Simulation summary

With DFT-r2SCAN, we obtain for the (101̄1) surface plane of LuSnSbO₆ (space group #149) a surface energy σ of 1.25 J/m2. Calculations on CaPt₃Ge (space group #99) with the bands' velocities (r2SCAN, with PBEsol's spin-orbit correction) yield a r2SCAN plasma frequency of 4.13 eV.